Relaxed structures from a DFT study of the reaction F* + H* → HF(g) (recombinative desorption) at two top atoms that face each other across a trough (Ge-F and Ge-H) on otherwise H-covered Ge(110)

They can include metastable forms and reference structures, such as a clean host or a free molecule. Learned potentials proposed many of the starting structures, and made any amorphous part.

A slab (FGe60H23), relaxed in r2SCAN+rVV10 with the first 24 atoms held:
84
Lattice="12.0007 0 0 0 11.3144 0 0 0 25" pbc="T T F"
H 0 0.889 6
H 4 0.889 6
H 8.001 0.889 6
H 2 3.354 6
H 6 3.354 6
H 10.001 3.354 6
H 0 6.546 6
H 4 6.546 6
H 8.001 6.546 6
H 2 9.011 6
H 6 9.011 6
H 10.001 9.011 6
Ge 0 0 7.257
Ge 4 0 7.257
Ge 8.001 0 7.257
Ge 2 4.243 7.257
Ge 6 4.243 7.257
Ge 10.001 4.243 7.257
Ge 0 5.657 7.257
Ge 4 5.657 7.257
Ge 8.001 5.657 7.257
Ge 2 9.9 7.257
Ge 6 9.9 7.257
Ge 10.001 9.9 7.257
Ge -0.001 1.415 9.236
Ge 4 1.415 9.237
Ge 8.001 1.415 9.236
Ge 2 2.826 9.236
Ge 6 2.826 9.236
Ge 10 2.828 9.236
Ge 0 7.072 9.237
Ge 4 7.076 9.23
Ge 8 7.073 9.237
Ge 1.999 8.486 9.238
Ge 6.001 8.486 9.238
Ge 10.001 8.484 9.236
Ge 4 0.002 11.231
Ge 8.002 0.001 11.227
Ge 11.999 0.001 11.227
Ge 1.999 4.241 11.229
Ge 6.001 4.241 11.229
Ge 10 4.241 11.229
Ge -0.001 5.657 11.229
Ge 4 5.654 11.215
Ge 8.001 5.657 11.229
Ge 1.998 9.901 11.23
Ge 6.001 9.901 11.23
Ge 10 9.898 11.228
Ge 4 1.409 13.231
Ge 8.003 1.41 13.223
Ge 11.997 1.411 13.223
Ge 1.999 2.824 13.223
Ge 6.001 2.823 13.222
Ge 10 2.828 13.223
Ge -0.001 7.071 13.222
Ge 4 7.09 13.193
Ge 8 7.071 13.221
Ge 1.994 8.492 13.226
Ge 6.006 8.492 13.226
Ge 10 8.487 13.224
Ge 4 5.603 15.123
Ge 1.976 4.249 15.206
Ge 6.024 4.249 15.205
Ge 10 4.257 15.196
Ge 8.008 5.649 15.199
Ge 11.992 5.649 15.199
Ge 2 9.907 15.208
Ge 6 9.907 15.207
Ge 10.001 9.917 15.195
Ge 0.003 11.296 15.196
Ge 4 11.29 15.203
Ge 7.997 11.296 15.195
H 8.003 0.884 16.443
H 11.998 0.884 16.444
H 10 3.362 16.449
H 10.001 9.018 16.446
H 4 0.878 16.451
H 1.998 3.356 16.459
H 6.002 3.356 16.458
H 8.009 6.542 16.452
H 11.991 6.543 16.452
F 4.001 6.676 16.531
H 1.994 9.004 16.452
H 6.005 9.005 16.452
